Computed values

* rutile GeO2 (P42/mnm), N on O's site, net spin 1 μB at charge 0 and 0 μB at charge -1: r2SCAN + one-dimensional multiphonon theory with HSE06 coupling (remark: from an extrapolated curve; other routes probably dominate; near or past the s-wave limit, so it only shows fast capture; such values missed their lab check badly, and real capture can be far faster) hole capture cross-section σp at 300 K via direct multiphonon emission, defect charge q = -1 before capture 1e-13 cm²
* (2×1)-reconstructed Si0.5Ge0.5(100) surface with each dimer atom terminated by one hydrogen atom, etch step (*Si)2(*SiH)GeH → the surface without it + GeH2(g) (GeH2 leaving, with its neighbour's H), at the Ge that starts bonded to H at 1.54, Si at 2.40, Si at 2.41 and Si at 2.44 Å, whose 2.41 Å bond breaks, whose 2.40 Å bond breaks, whose 2.44 Å bond breaks, 1.22 nm² cell: r2SCAN+rVV10 (remark: this method missed its lab check on desorption; for the first to leave a perfect terrace; one random arrangement of the alloy; other bonds change too) reaction energy ΔE with the products at infinite separation 5.90 eV
* diamond (C), substitutional Ni atom (NiC), charge 0, spin 1, about C3v symmetry, nucleus: C with 4 C at 1.51 to 1.55 Å, 2.61 Å from the atom with the most spin, mean of 3 alike: DFT-HSE06 ¹³C Fermi contact term a 3.86 MHz, ¹³C anisotropic hyperfine parameter b (A∥ = a + 2b) 0.87 MHz, local spin population from Voronoi analysis 0.010 electrons, l = 0 projected spin population in the atom's PAW sphere 0.001 electrons, net p-electron spin within the atom's projector augmented-wave sphere 0.006 electrons
* amorphous Ga-Zn oxide (Ga:Zn = 1:2), O atom (bonded to 1 Ga and 2 Zn; 3.36 Å from the defect) at an O vacancy holding one H (charge -1; as H on metal; the missing O was bonded to 2 Ga and 1 Zn; nearest metals Zn at 1.8 Å, Ga at 1.9 Å, Ga at 2.1 Å, Zn at 2.7 Å and Ga at 3.4 Å): DFT-r2SCAN (remark: such values missed their lab check; a learned potential made the glass; metals trap two of the electrons, and in HSE06 such forms are almost never as stable as charge +1) ¹⁷O quadrupolar coupling constant C_Q 5.36 MHz, ηQ 0.38
* SiH3CH3* → SiH2CH3* + H* on I-precovered, Si-terminated TaSi2(10-12) (6.5 I/nm²), A = 1.53 nm²: optB88-vdW//rev-vdW-DF2 (remark: the same calculation in rev-vdW-DF2 missed its lab check on clean surfaces' barriers; an adsorbed state may be short-lived; the surface itself rearranges; the barrier may be far too high, as the path may not begin at the reactant's lowest pose; the layer rearranges into a higher form than its reference, and a lower one may exist; the search may have missed a lower arrangement of the layer; the barrier may be far too high, as the top wasn't joined to the reactant; getting through the layer probably has a higher barrier; no saddle, as the path falls straight to the products) E_max(proposed path) − E(separately adsorbed products) 0.70 eV
* MoCl5 adsorbed on fluorinated β-Ga2O3(010), with 2.9 terminal F and 8.7 bridging F per nm², coverage 0.73 per nm², reacted: split into MoFCl4 (with F from the surface, on F and Ga) and Cl (on Ga), 1 Mo-Cl bond opened: r2SCAN+rVV10 (remark: not checked against measurements; the surface is metastable, as it has a lower form; other products may be lower) ΔE_ads, reactive, from the gas phase (exothermic < 0) -2.13 eV
* hydroxylated monoclinic HfO2(-111) surface bearing 2.3 terminal OH and 2.3 bridging OH per nm², reaction O-H* + NbCl5 → O-NbCl4* + HCl (first ligand exchange), simulation cell of area 1.31 nm²: r2SCAN+rVV10 (remark: not checked against measurements; a surface atom is also pulled from its site; other bonds change too) reaction energy from separated reactants to separated products -1.62 eV, desorption energy of the gas-phase product 0.70 eV
* β-Si3N4(0001) with NH2 and NH coverages of 6.0 and 6.0 nm⁻², band of the symmetric N-H stretch of NH2 bonded to Hf (one mode per cell) at the reacting site before the step N-HfCl2(NH2)* + NH3 → N-HfCl(NH2)2* + HCl (earlier: HfCl4 binds at N-H and loses Cl as HCl, then NH3 replaces the grafted group's Cl with NH2, releasing HCl), simulation cell of 1.5 nm²: rev-vdW-DF2 (remark: such values missed their lab check in r2SCAN+rVV10) harmonic normal-mode frequency 3341 cm⁻¹
* reaction Zr(N(CH3)2)* → Zr* + N(CH3)2* on Al-terminated D023-ZrAl3(110): harmonic transition-state theory on rev-vdW-DF2 (remark: this method missed its lab check on barriers; the barrier may be too low, as DFT didn't follow the whole path; an earlier saddle may be higher) log₁₀ of the forward rate constant kf (s⁻¹) at 200 °C 1.9, log₁₀ of the forward rate constant kf (s⁻¹) at 300 °C 3.6, log₁₀ of the forward rate constant kf (s⁻¹) at 400 °C 4.9, 300 °C reverse rate constant per site at unit coverages, log10(k/s⁻¹) 4.9
* (101)-oriented alpha-cristobalite SiO2 with 4.9 Q3 Si-OH surface sites per nm², band of the antisymmetric Si-C stretch of CH3 bonded to Si (mixed with the motion of the slab's own bonds; rock of CH3 bonded to Si; 2 modes per cell) at the reacting site before the step O-SiMe3* + AlMe3 → O-AlMe2* + SiMe4 (earlier: SiMe3(NMe2) binds at O-H and loses NMe2 as HNMe2), simulation cell of 1.6 nm²: DFT-PBEsol (remark: not checked against measurements; less sure, as it couples to atoms that were held) IR band intensity per simulation cell (electric field along the surface normal) 0.1 km/mol
* Mg in place of one Ni atom 1.4 Å below the Al-terminated NiAl(100) surface: RPBE on rescaled rev-vdW-DF2 geometries (remark: the same calculation in rev-vdW-DF2 missed its lab check on pure metals; the clean slab may be magnetic) E_sub (Mg from Mg(s), Ni to FM Ni(s)) 1.83 eV
* near-interface V_Ga, fully strained (pseudomorphic) Al0.25Ga0.75N on GaN(0001), interface 1 (Ga-polar (0001) GaN vs Al0.25Ga0.75N), 4.2 Å into Al0.25Ga0.75N, 4 N nearest neighbours: DFT-HSE06 (remark: one site in one model; a metastable level; the defect moves or rebonds away from this site; a broken-symmetry spin state; this method missed its lab check; includes rebonding) vertical trap level above EV of GaN, charge state +2 → +1 2.78 eV, E_relax after vertical transition (+2 → +1) 2.11 eV, mass-weighted structural difference between the equilibrium geometries in charge states +2 and +1 11.0 amu^½ Å